Simulation summary

| formula | system | theory | remark | C 1s CLS (reference: C bonded to 3 H and C in gas-phase C2H5SH) [eV] |
|---|---|---|---|---|
| amorphous SiO2 with 4.1 OH per nm² | C atom (in C2H5S; bonded to 3 H and C) of the adsorbed product of the step OH* + EtSH → SEt* + H2O, coverage 0.69 per nm² | HSE06 ΔSCF on r²SCAN+rVV10 geometries | not checked against measurements; one small patch, and a learned potential made the glass; the surface is metastable, as it has a lower form; the product may have lower forms | -0.49 |